Q: What does scalar-relativistic MP2 give for an isolated pair of neutral Cr and Mn atoms (lowest electronic state found, head-on collision, by centre-of-mass energy) (remark: not checked against measurements)?
A: The distance of closest approach (at 1 eV) is 2.022 Å, the distance of closest approach (at 100 eV) is 0.870 Å, the distance of closest approach (at 300 eV) is 0.687 Å, the distance of closest approach (at 1000 eV) is 0.509 Å and the distance of closest approach (at 3000 eV) is 0.3457 Å.

Task: estimate the harmonic transition-state theory on RPBE//rev-vdW-DF2 result for the reaction CH2CHN* → CHCHN* + H* on Al/Ni-terminated NiAl(110).
Answer: log10 of the forward rate constant in s⁻¹ (200 °C) 5.3, log10 of the forward rate constant in s⁻¹ (300 °C) 6.7, log10 of the forward rate constant in s⁻¹ (400 °C) 7.6 and log10 of the backward rate constant in s⁻¹ (300 °C, per site at unit coverages) 8.3